Computed values

crystal; case; method; remark; result
gaseous SiCl4; name: silicon tetrachloride; G0W0@ωB97X-D3(BJ)//ωB97X-D3(BJ); -; "binding energy of occupied level 1 (counted from the highest, with levels of like energy grouped) 12.2 eV; binding energy of occupied level 2 (counted from the highest, with levels of like energy grouped) 13.0 eV; binding energy of occupied level 3 (counted from the highest, with levels of like energy grouped) 13.4 eV; binding energy of occupied level 4 (counted from the highest, with levels of like energy grouped) 15.4 eV; binding energy of occupied level 5 (counted from the highest, with levels of like energy grouped) 18.3 eV"
gaseous SnMe3(NHMe); name: trimethyl(methylamido)tin; G0W0@ωB97X-D3(BJ)//ωB97X-D3(BJ); -; binding energy of occupied level 1 (counted from the highest, with levels of like energy grouped) 8.5 eV
gaseous WH2; name: tungsten dihydride; G0W0@ωB97X-D3(BJ)//ωB97X-D3(BJ); not checked against measurements; "binding energy of occupied level 1 (counted from the highest, with levels of like energy grouped) 8.3 eV; binding energy of occupied level 2 (counted from the highest, with levels of like energy grouped) 8.5 eV; binding energy of occupied level 3 (counted from the highest, with levels of like energy grouped) 8.5 eV; binding energy of occupied level 4 (counted from the highest, with levels of like energy grouped) 10.6 eV; binding energy of occupied level 5 (counted from the highest, with levels of like energy grouped) 11.1 eV; binding energy of occupied level 6 (counted from the highest, with levels of like energy grouped) 11.5 eV"
gaseous ReO2(NMe2); name: (dimethylamido)dioxorhenium; G0W0@ωB97X-D3(BJ)//ωB97X-D3(BJ); not checked against measurements; "binding energy of occupied level 1 (counted from the highest, with levels of like energy grouped) 8.3 eV; binding energy of occupied level 2 (counted from the highest, with levels of like energy grouped) 10.6 eV; binding energy of occupied level 3 (counted from the highest, with levels of like energy grouped) 11.3 eV; binding energy of occupied level 4 (counted from the highest, with levels of like energy grouped) 11.7 eV; binding energy of occupied level 5 (counted from the highest, with levels of like energy grouped) 12.5 eV; binding energy of occupied level 6 (counted from the highest, with levels of like energy grouped) 13.3 eV"
gaseous Se(NHMe)(NEtMe); name: (ethylmethylamido)(methylamido)selenium; G0W0@ωB97X-D3(BJ)//ωB97X-D3(BJ); -; "binding energy of occupied level 1 (counted from the highest, with levels of like energy grouped) 8.4 eV; binding energy of occupied level 2 (counted from the highest, with levels of like energy grouped) 8.7 eV; binding energy of occupied level 3 (counted from the highest, with levels of like energy grouped) 9.8 eV; binding energy of occupied level 4 (counted from the highest, with levels of like energy grouped) 11.5 eV; binding energy of occupied level 5 (counted from the highest, with levels of like energy grouped) 12.7 eV; binding energy of occupied level 6 (counted from the highest, with levels of like energy grouped) 13.1 eV"
gaseous GaH(OMe); name: hydrido(methoxo)gallium; G0W0@ωB97X-D3(BJ)//ωB97X-D3(BJ); not checked against measurements; "binding energy of occupied level 1 (counted from the highest, with levels of like energy grouped) 8.2 eV; binding energy of occupied level 2 (counted from the highest, with levels of like energy grouped) 10.5 eV; binding energy of occupied level 3 (counted from the highest, with levels of like energy grouped) 10.7 eV; binding energy of occupied level 4 (counted from the highest, with levels of like energy grouped) 11.3 eV; binding energy of occupied level 5 (counted from the highest, with levels of like energy grouped) 12.5 eV; binding energy of occupied level 6 (counted from the highest, with levels of like energy grouped) 13.3 eV"
gaseous InCl(PH3); name: chloro(phosphine)indium; G0W0@ωB97X-D3(BJ)//ωB97X-D3(BJ); -; binding energy of occupied level 1 (counted from the highest, with levels of like energy grouped) 9.0 eV
gaseous MoCp2Cl; name: chlorobis(cyclopentadienyl)molybdenum; G0W0@ωB97X-D3(BJ)//ωB97X-D3(BJ); not checked against measurements; "binding energy of occupied level 1 (counted from the highest, with levels of like energy grouped) 6.4 eV; binding energy of occupied level 2 (counted from the highest, with levels of like energy grouped) 6.7 eV; binding energy of occupied level 3 (counted from the highest, with levels of like energy grouped) 8.8 eV; binding energy of occupied level 4 (counted from the highest, with levels of like energy grouped) 9.4 eV; binding energy of occupied level 5 (counted from the highest, with levels of like energy grouped) 9.9 eV; binding energy of occupied level 6 (counted from the highest, with levels of like energy grouped) 9.9 eV"
gaseous GeMeF2; name: difluoro(methyl)germanium; G0W0@ωB97X-D3(BJ)//ωB97X-D3(BJ); not checked against measurements; "binding energy of occupied level 1 (counted from the highest, with levels of like energy grouped) 9.7 eV; binding energy of occupied level 2 (counted from the highest, with levels of like energy grouped) 12.8 eV; binding energy of occupied level 3 (counted from the highest, with levels of like energy grouped) 13.5 eV; binding energy of occupied level 4 (counted from the highest, with levels of like energy grouped) 14.4 eV; binding energy of occupied level 5 (counted from the highest, with levels of like energy grouped) 14.7 eV; binding energy of occupied level 6 (counted from the highest, with levels of like energy grouped) 14.8 eV"
gaseous TeH(OSiMe3); name: hydrido(trimethylsiloxo)tellurium; G0W0@ωB97X-D3(BJ)//ωB97X-D3(BJ); -; binding energy of occupied level 1 (counted from the highest, with levels of like energy grouped) 8.3 eV
gaseous SCl2; name: sulfur dichloride; G0W0@ωB97X-D3(BJ)//ωB97X-D3(BJ); -; "binding energy of occupied level 1 (counted from the highest, with levels of like energy grouped) 9.6 eV; binding energy of occupied level 2 (counted from the highest, with levels of like energy grouped) 12.3 eV; binding energy of occupied level 3 (counted from the highest, with levels of like energy grouped) 12.7 eV; binding energy of occupied level 4 (counted from the highest, with levels of like energy grouped) 14.3 eV; binding energy of occupied level 5 (counted from the highest, with levels of like energy grouped) 14.9 eV; binding energy of occupied level 6 (counted from the highest, with levels of like energy grouped) 15.9 eV"
gaseous SiBrI3; name: bromotriiodosilane; G0W0@ωB97X-D3(BJ)//ωB97X-D3(BJ); -; "binding energy of occupied level 1 (counted from the highest, with levels of like energy grouped) 9.7 eV; binding energy of occupied level 2 (counted from the highest, with levels of like energy grouped) 9.9 eV; binding energy of occupied level 3 (counted from the highest, with levels of like energy grouped) 10.6 eV; binding energy of occupied level 4 (counted from the highest, with levels of like energy grouped) 11.3 eV; binding energy of occupied level 5 (counted from the highest, with levels of like energy grouped) 13.0 eV; binding energy of occupied level 6 (counted from the highest, with levels of like energy grouped) 13.3 eV"
gaseous GeCl4(NHMe2); name: tetrachloro(dimethylamine)germanium; G0W0@ωB97X-D3(BJ)//ωB97X-D3(BJ); -; "binding energy of occupied level 1 (counted from the highest, with levels of like energy grouped) 10.8 eV; binding energy of occupied level 2 (counted from the highest, with levels of like energy grouped) 11.2 eV; binding energy of occupied level 3 (counted from the highest, with levels of like energy grouped) 11.4 eV; binding energy of occupied level 4 (counted from the highest, with levels of like energy grouped) 11.7 eV; binding energy of occupied level 5 (counted from the highest, with levels of like energy grouped) 12.2 eV; binding energy of occupied level 6 (counted from the highest, with levels of like energy grouped) 13.6 eV"
gaseous Ir(acac)(C2H4); name: (acetylacetonato)(ethylene)iridium; G0W0@ωB97X-D3(BJ)//ωB97X-D3(BJ); not checked against measurements; "binding energy of occupied level 1 (counted from the highest, with levels of like energy grouped) 6.9 eV; binding energy of occupied level 2 (counted from the highest, with levels of like energy grouped) 7.3 eV; binding energy of occupied level 3 (counted from the highest, with levels of like energy grouped) 7.8 eV; binding energy of occupied level 4 (counted from the highest, with levels of like energy grouped) 8.4 eV; binding energy of occupied level 5 (counted from the highest, with levels of like energy grouped) 9.2 eV; binding energy of occupied level 6 (counted from the highest, with levels of like energy grouped) 10.1 eV"
gaseous IrCp(CO)(PF3); name: carbonyl(cyclopentadienyl)(trifluorophosphine)iridium; G0W0@ωB97X-D3(BJ)//ωB97X-D3(BJ); not checked against measurements; "binding energy of occupied level 1 (counted from the highest, with levels of like energy grouped) 7.7 eV; binding energy of occupied level 2 (counted from the highest, with levels of like energy grouped) 8.4 eV; binding energy of occupied level 3 (counted from the highest, with levels of like energy grouped) 9.4 eV; binding energy of occupied level 4 (counted from the highest, with levels of like energy grouped) 10.1 eV; binding energy of occupied level 5 (counted from the highest, with levels of like energy grouped) 10.5 eV; binding energy of occupied level 6 (counted from the highest, with levels of like energy grouped) 11.0 eV"
gaseous ReO3Br; name: bromotrioxorhenium; G0W0@ωB97X-D3(BJ)//ωB97X-D3(BJ); not checked against measurements; "binding energy of occupied level 1 (counted from the highest, with levels of like energy grouped) 12.0 eV; binding energy of occupied level 2 (counted from the highest, with levels of like energy grouped) 12.3 eV; binding energy of occupied level 3 (counted from the highest, with levels of like energy grouped) 12.8 eV; binding energy of occupied level 4 (counted from the highest, with levels of like energy grouped) 13.1 eV; binding energy of occupied level 5 (counted from the highest, with levels of like energy grouped) 14.3 eV; binding energy of occupied level 6 (counted from the highest, with levels of like energy grouped) 15.6 eV"
gaseous MgCl(OtBu); name: (tert-butoxo)chloromagnesium; G0W0@ωB97X-D3(BJ)//ωB97X-D3(BJ); -; binding energy of occupied level 1 (counted from the highest, with levels of like energy grouped) 9.9 eV
gaseous W(NtBu); name: (tert-butylimido)tungsten; G0W0@ωB97X-D3(BJ)//ωB97X-D3(BJ); not checked against measurements; "binding energy of occupied level 1 (counted from the highest, with levels of like energy grouped) 6.4 eV; binding energy of occupied level 2 (counted from the highest, with levels of like energy grouped) 7.4 eV; binding energy of occupied level 3 (counted from the highest, with levels of like energy grouped) 7.8 eV; binding energy of occupied level 4 (counted from the highest, with levels of like energy grouped) 10.3 eV; binding energy of occupied level 5 (counted from the highest, with levels of like energy grouped) 12.5 eV; binding energy of occupied level 6 (counted from the highest, with levels of like energy grouped) 12.9 eV"
gaseous POBr3; name: tribromooxophosphorus; G0W0@ωB97X-D3(BJ)//ωB97X-D3(BJ); -; "binding energy of occupied level 1 (counted from the highest, with levels of like energy grouped) 11.2 eV; binding energy of occupied level 2 (counted from the highest, with levels of like energy grouped) 11.2 eV; binding energy of occupied level 3 (counted from the highest, with levels of like energy grouped) 11.9 eV; binding energy of occupied level 4 (counted from the highest, with levels of like energy grouped) 12.6 eV; binding energy of occupied level 5 (counted from the highest, with levels of like energy grouped) 14.8 eV; binding energy of occupied level 6 (counted from the highest, with levels of like energy grouped) 15.5 eV"
gaseous TaCl4(OSiH3); name: tetrachloro(siloxo)tantalum; G0W0@ωB97X-D3(BJ)//ωB97X-D3(BJ); not checked against measurements; "binding energy of occupied level 1 (counted from the highest, with levels of like energy grouped) 11.1 eV; binding energy of occupied level 2 (counted from the highest, with levels of like energy grouped) 11.5 eV; binding energy of occupied level 3 (counted from the highest, with levels of like energy grouped) 11.6 eV; binding energy of occupied level 4 (counted from the highest, with levels of like energy grouped) 11.7 eV; binding energy of occupied level 5 (counted from the highest, with levels of like energy grouped) 12.3 eV; binding energy of occupied level 6 (counted from the highest, with levels of like energy grouped) 12.9 eV"
gaseous WOCl4(thf); name: tetrachlorooxo(tetrahydrofuran)tungsten; G0W0@ωB97X-D3(BJ)//ωB97X-D3(BJ); not checked against measurements; "binding energy of occupied level 1 (counted from the highest, with levels of like energy grouped) 10.6 eV; binding energy of occupied level 2 (counted from the highest, with levels of like energy grouped) 11.0 eV; binding energy of occupied level 3 (counted from the highest, with levels of like energy grouped) 11.3 eV; binding energy of occupied level 4 (counted from the highest, with levels of like energy grouped) 11.4 eV; binding energy of occupied level 5 (counted from the highest, with levels of like energy grouped) 11.9 eV; binding energy of occupied level 6 (counted from the highest, with levels of like energy grouped) 12.8 eV"
gaseous Hf(OiPr)4; name: tetraisopropoxohafnium; G0W0@ωB97X-D3(BJ)//ωB97X-D3(BJ); not checked against measurements; "binding energy of occupied level 1 (counted from the highest, with levels of like energy grouped) 9.7 eV; binding energy of occupied level 2 (counted from the highest, with levels of like energy grouped) 10.2 eV; binding energy of occupied level 3 (counted from the highest, with levels of like energy grouped) 10.4 eV; binding energy of occupied level 4 (counted from the highest, with levels of like energy grouped) 10.7 eV; binding energy of occupied level 5 (counted from the highest, with levels of like energy grouped) 12.6 eV; binding energy of occupied level 6 (counted from the highest, with levels of like energy grouped) 12.8 eV"
gaseous ScS; name: scandium monosulfide; G0W0@ωB97X-D3(BJ)//ωB97X-D3(BJ); not checked against measurements; "binding energy of occupied level 1 (counted from the highest, with levels of like energy grouped) 6.8 eV; binding energy of occupied level 2 (counted from the highest, with levels of like energy grouped) 8.8 eV; binding energy of occupied level 3 (counted from the highest, with levels of like energy grouped) 9.2 eV; binding energy of occupied level 4 (counted from the highest, with levels of like energy grouped) 9.2 eV; binding energy of occupied level 5 (counted from the highest, with levels of like energy grouped) 18.6 eV; binding energy of occupied level 6 (counted from the highest, with levels of like energy grouped) 38.4 eV"
gaseous Ti(OiPr)4; name: tetraisopropoxotitanium (TTIP); G0W0@ωB97X-D3(BJ)//ωB97X-D3(BJ); not checked against measurements; "binding energy of occupied level 1 (counted from the highest, with levels of like energy grouped) 9.6 eV; binding energy of occupied level 2 (counted from the highest, with levels of like energy grouped) 9.7 eV; binding energy of occupied level 3 (counted from the highest, with levels of like energy grouped) 10.4 eV; binding energy of occupied level 4 (counted from the highest, with levels of like energy grouped) 10.6 eV; binding energy of occupied level 5 (counted from the highest, with levels of like energy grouped) 10.9 eV; binding energy of occupied level 6 (counted from the highest, with levels of like energy grouped) 12.6 eV"
gaseous FeCl2; name: iron dichloride; G0W0@ωB97X-D3(BJ)//ωB97X-D3(BJ); not checked against measurements; "binding energy of occupied level 1 (counted from the highest, with levels of like energy grouped) 10.6 eV; binding energy of occupied level 2 (counted from the highest, with levels of like energy grouped) 11.4 eV; binding energy of occupied level 3 (counted from the highest, with levels of like energy grouped) 11.9 eV; binding energy of occupied level 4 (counted from the highest, with levels of like energy grouped) 12.1 eV; binding energy of occupied level 5 (counted from the highest, with levels of like energy grouped) 12.2 eV; binding energy of occupied level 6 (counted from the highest, with levels of like energy grouped) 12.5 eV"
gaseous SeCl(SH); name: chloro(sulfanyl)selenium; G0W0@ωB97X-D3(BJ)//ωB97X-D3(BJ); -; "binding energy of occupied level 1 (counted from the highest, with levels of like energy grouped) 9.4 eV; binding energy of occupied level 2 (counted from the highest, with levels of like energy grouped) 10.5 eV; binding energy of occupied level 3 (counted from the highest, with levels of like energy grouped) 11.4 eV; binding energy of occupied level 4 (counted from the highest, with levels of like energy grouped) 12.5 eV; binding energy of occupied level 5 (counted from the highest, with levels of like energy grouped) 13.3 eV; binding energy of occupied level 6 (counted from the highest, with levels of like energy grouped) 13.9 eV"
gaseous MoF4Cl2; name: dichlorotetrafluoromolybdenum; G0W0@ωB97X-D3(BJ)//ωB97X-D3(BJ); not checked against measurements; "binding energy of occupied level 1 (counted from the highest, with levels of like energy grouped) 12.6 eV; binding energy of occupied level 2 (counted from the highest, with levels of like energy grouped) 12.7 eV; binding energy of occupied level 3 (counted from the highest, with levels of like energy grouped) 13.0 eV; binding energy of occupied level 4 (counted from the highest, with levels of like energy grouped) 15.0 eV; binding energy of occupied level 5 (counted from the highest, with levels of like energy grouped) 15.7 eV; binding energy of occupied level 6 (counted from the highest, with levels of like energy grouped) 15.7 eV"
gaseous HiPr-fmd; name: N,N'-diisopropylformamidine; G0W0@ωB97X-D3(BJ)//ωB97X-D3(BJ); -; "binding energy of occupied level 1 (counted from the highest, with levels of like energy grouped) 8.4 eV; binding energy of occupied level 2 (counted from the highest, with levels of like energy grouped) 9.3 eV; binding energy of occupied level 3 (counted from the highest, with levels of like energy grouped) 11.4 eV; binding energy of occupied level 4 (counted from the highest, with levels of like energy grouped) 11.9 eV; binding energy of occupied level 5 (counted from the highest, with levels of like energy grouped) 12.3 eV; binding energy of occupied level 6 (counted from the highest, with levels of like energy grouped) 12.9 eV"
gaseous SiH3(OiPr); name: isopropoxysilane; G0W0@ωB97X-D3(BJ)//ωB97X-D3(BJ); -; "binding energy of occupied level 1 (counted from the highest, with levels of like energy grouped) 10.7 eV; binding energy of occupied level 2 (counted from the highest, with levels of like energy grouped) 11.5 eV; binding energy of occupied level 3 (counted from the highest, with levels of like energy grouped) 12.4 eV; binding energy of occupied level 4 (counted from the highest, with levels of like energy grouped) 12.7 eV; binding energy of occupied level 5 (counted from the highest, with levels of like energy grouped) 13.2 eV; binding energy of occupied level 6 (counted from the highest, with levels of like energy grouped) 13.8 eV"
gaseous BOBr; name: bromooxoboron; G0W0@ωB97X-D3(BJ)//ωB97X-D3(BJ); -; "binding energy of occupied level 1 (counted from the highest, with levels of like energy grouped) 12.3 eV; binding energy of occupied level 2 (counted from the highest, with levels of like energy grouped) 14.0 eV; binding energy of occupied level 3 (counted from the highest, with levels of like energy grouped) 15.0 eV; binding energy of occupied level 4 (counted from the highest, with levels of like energy grouped) 16.5 eV"
gaseous AlH2(tBu); name: (tert-butyl)dihydridoaluminium; G0W0@ωB97X-D3(BJ)//ωB97X-D3(BJ); -; binding energy of occupied level 1 (counted from the highest, with levels of like energy grouped) 9.3 eV
gaseous FeCpMe(CO); name: carbonyl(cyclopentadienyl)(methyl)iron; G0W0@ωB97X-D3(BJ)//ωB97X-D3(BJ); not checked against measurements; "binding energy of occupied level 1 (counted from the highest, with levels of like energy grouped) 7.6 eV; binding energy of occupied level 2 (counted from the highest, with levels of like energy grouped) 7.8 eV; binding energy of occupied level 3 (counted from the highest, with levels of like energy grouped) 7.9 eV; binding energy of occupied level 4 (counted from the highest, with levels of like energy grouped) 8.9 eV; binding energy of occupied level 5 (counted from the highest, with levels of like energy grouped) 9.2 eV; binding energy of occupied level 6 (counted from the highest, with levels of like energy grouped) 9.2 eV"